Calculated properties

* low-density a-InGaZnO4 (ρ = 4.75 g/cm³), O atom (bonded to 3 In at 2.01 to 2.11 Å), melt-quench model no. 6, without defects: LAK on r²SCAN geometries (remark: such values missed their lab check; a learned potential made the glass) electric quadrupole coupling constant C_Q of the O-17 nucleus 4.58 MHz